Calculated properties

| compound | system | functional | remark | result |
|---|---|---|---|---|
| Ga-substitutional Bi in freestanding ML GaS | - | rev-vdW-DF2 | - | thermodynamically stable charge state with the Fermi level at mid-gap 0.00 e |
| AlHCl₂/Ru(0001) | - | RPBE//rev-vdW-DF2 | the same calculation in rev-vdW-DF2 missed its lab check | adsorption energy, with more negative values meaning stronger binding -2.04 eV; formation energy (reference species: Al(s), HCl(g), H₂(g)) -3.66 eV |
| reaction dmap* → CH3N(CH3)CH2C(CH3)O* + H* on Ni/Si-terminated NiSi(010) (axes b < a < c) | dmap: 1-dimethylamino-2-propoxide | harmonic transition-state theory on r²SCAN+rVV10//rev-vdW-DF2 | the same calculation in rev-vdW-DF2 missed its lab check on barriers; the barrier may be too low, as DFT didn't follow the whole path | log10 k_fwd (s⁻¹) at 200 °C 2.7; log10 k_fwd (s⁻¹) at 300 °C 4.5; log10 k_fwd (s⁻¹) at 400 °C 5.7; log10 of the reverse rate coefficient in s⁻¹ per surface site at 300 °C, for unit coverages of the reacting species 0.3 |
| low-density amorphous structure of InGaZnO₄ at 5.24 grams per cubic centimetre | Zn atom (bonded to 4 O at 1.94 to 2.08 Å), non-defective cell, melt-quench realization 8 | r²SCAN | such values missed their lab check; a learned potential made the glass | ⁶⁷Zn quadrupolar coupling constant C_Q 20.9 MHz; η_Q 0.54 |